Simulation summary

gold difluoride (AuF₂), atomically thin sheet by rVV10 -> vacuum work function 6.3 eV
PdNb₂S₄Se₂, atomically thin sheet by GGA-PBE -> vacuum work function 5.6 eV